Calculated properties

C10H12CdN4O4 [P-1], (010) surface, ending in H over C, 2 H and C, from the bulk band edges; r2SCAN+rVV10; ionization energy 5.8 eV